When Co and Ge on each other's sites in SrCo2Ge2 (I4/mmm) (charge: 0) is calculated with DFT-r2SCAN, the E_f (close antisite pair) is 2.48 eV.

We ran r2SCAN with HSE06 band edges on C at the Sb position in half-Heusler YNiSb and found that its number of unpaired spins in charge state +2 is 1 and its number of unpaired spins in charge state -1 is 0.00.

When a (100) slab of Cu2ZnSiTe2S2 (C2, #5) (top layer a half layer of Cu, then Te, from the bulk band edges) is calculated with DFT-HSE06, the conduction band minimum below the vacuum level is 3.3 eV.

We ran r2SCAN with HSE06 band edges on H in an interstitial position in AgAlSeS (Cc, #9) and found that its (+1/-1) transition level above the valence band is 1.63 eV and its (+1/-1) transition level below the conduction band is 1.05 eV.

We ran DFT-HSE06 on Li at the Be position next to a Be vacancy defect in α-beryllia (remark: Li_Be–v_Be can rearrange into a lower defect) and found that its (0/-1) acceptor level above the valence band is 1.56 eV, its (0/-1) acceptor level below the conduction band is 8.01 eV, its (-1/-2) double acceptor level above the valence band is 2.38 eV, its (-1/-2) double acceptor level below the conduction band is 7.19 eV, its (-2/-3) triple acceptor level above the valence band is 3.34 eV and its (-2/-3) triple acceptor level below the conduction band is 6.24 eV.

When BaNb2O6 (barium metaniobate) (Pbam, #55) is calculated with DFT-r2SCAN, the minimum niobium–oxygen bond distance d_min is 1.87 Å and the minimum barium–oxygen bond distance d_min is 2.73 Å.

We ran DFT-r2SCAN on a (111) slab of spinel CuCr2Se4 (top layer a half layer of Cr, then Cu) and found that its direction-averaged surface stress (tensile positive) is -0.2 N/m.

When a (101) slab of Sr2MnTeO6 (I4/m, #87) (top layer a half layer of Mn, then O, from the bulk band edges) is calculated with r2SCAN+U, the E_vac − E_VBM is 3.4 eV.